Simulation summary

Crystal & Symmetry & Theory & Result \\
\hline
LaYI5 & P21/m & r2SCAN+rVV10 & ΔE_hull 20 meV per atom; E_coh per atom 3.90 eV/atom; crystallographic density Dx 5.36 g/cc; formation energy per atom including spin-orbit coupling -1.615 eV/atom \\
La5Al2As & I4/mcm & DFT-r2SCAN & relative change in magnetic moment per unit volumetric strain, (dM/M)/(dV/V) 4.84; B 48.9 GPa \\
MnNi5As & P4/mmm, #123 & DFT-r2SCAN & magnetisation μ0M 0.68 T; spin polarization at EF -20 % \\
SrGa2Te2Se2 & Cccm, #66 & r2SCAN+rVV10 & ⟨q_Bader⟩(Sr) 1.53 e; ⟨q_Bader⟩(Ga) 0.90 e; ⟨q_Bader⟩(Te) -0.74 e; ⟨q_Bader⟩(Se) -0.93 e \\